| crystal | symmetry | system | functional | remark | result |
|---|---|---|---|---|---|
| KInO2 | P63/mmc | - | r²SCAN | - | average nearest-neighbor distance 2.348 Å; cell length a 3.312 Å; unit-cell edge length c 12.24 Å; ⟨d⟩ from the In site to its 6 NNs 2.227 Å |
| Cs4RbCuO2Te | P4/mmm | +3.38% shear deformation between [110] and [001] | HSE06 | - | average nearest-neighbor distance 2.687 Å; minimum distance from Cu to its nearest neighbors 1.799 Å; maximum first-shell Cu–neighbour separation r_max 1.799 Å |
| Hf2Sn3S10 | P-3m1 | +1.8% shear strain between [11-20] and [0001] | r2SCAN+D3(BJ) | - | average nearest-neighbor distance 2.555 Å; minimum distance from Sn to its nearest neighbors 2.563 Å; maximum first-shell Sn–neighbour separation r_max 2.568 Å |
| Na5BiF8 | C2/m | fixed Ag5BiF8 cell | r²SCAN | - | average nearest-neighbor distance 2.267 Å; ⟨d⟩ from the Na site to its 6 NNs 2.452 Å |
| ordered Cs0.5Rb0.5PF4 | C2 | fixed CsRbAs2F8 cell | PBEsol | - | average nearest-neighbor distance 1.915 Å; ⟨d⟩ from the P site to its 4 NNs 1.719 Å |
| Ag2GeTeO6 | R3 | fixed Ag2SiTeO6 cell | HSE06 | - | average nearest-neighbor distance 1.980 Å; ⟨d⟩ from the Ge site to its 6 NNs 1.881 Å |
| LuAuO2 | R-3m | - | HSE06 | doubtful: two programs disagree under PBEsol | average nearest-neighbor distance 2.080 Å; unit-cell edge length c 18.18 Å; ⟨d⟩ from the Au site to its 2 NNs 2.025 Å |
| ZnSe | P63mc | fixed ZnS cell | r²SCAN | - | average nearest-neighbor distance 2.333 Å; ⟨d⟩ from the Se site to its 4 NNs 2.334 Å |
| FeGe2 | I4/mcm | +2.4% biaxial strain in the (110) plane, other dimensions held | r²SCAN | - | average nearest-neighbor distance 2.566 Å; minimum distance from Fe to its nearest neighbors 2.513 Å; maximum first-shell Fe–neighbour separation r_max 2.610 Å |
| CsKCd2SPo2 | Cm | (001) biaxial strain, ε_∥ = +3.6%, ε_⊥ = 0 | HSE06 | - | average nearest-neighbor distance 2.901 Å; minimum distance from S to its nearest neighbors 2.535 Å; maximum first-shell S–neighbour separation r_max 2.549 Å |
| RbIrTe2 | P63/mmc | fixed CsIrTe2 cell | r²SCAN | - | average nearest-neighbor distance 2.973 Å; ⟨d⟩ from the Rb site to its 6 NNs 3.727 Å |
| Ca2SnF8 | C2/m | +2.25% shear deformation between [010] and [001] | r²SCAN | - | average nearest-neighbor distance 2.065 Å; minimum distance from Sn to its nearest neighbors 1.936 Å; maximum first-shell Sn–neighbour separation r_max 1.993 Å |
| Al3As2Bi | P3m1 | on the lattice of Al3As2Sb | PBEsol | - | average nearest-neighbor distance 2.479 Å; ⟨d⟩ from the Bi site to its 4 NNs 2.638 Å |
| TiNbAu | P4/nmm | +2.4% uniaxial strain along [100], other dimensions held | r²SCAN | - | average nearest-neighbor distance 2.782 Å; minimum distance from Nb to its nearest neighbors 2.815 Å; maximum first-shell Nb–neighbour separation r_max 3.419 Å |
| ordered Cd0.125Hg0.5Zn0.375Se | P3m1 | fixed CdHg4Zn3S8 cell | r²SCAN | - | average nearest-neighbor distance 2.449 Å; ⟨d⟩ from the Se site to its 4 NNs 2.484 Å |
| 2H-TaS2 | P63/mmc | +3% uniaxial strain along [1-100], other dimensions held | r2SCAN+D3(BJ) | - | average nearest-neighbor distance 2.472 Å; minimum distance from S to its nearest neighbors 2.472 Å; maximum first-shell S–neighbour separation r_max 2.494 Å |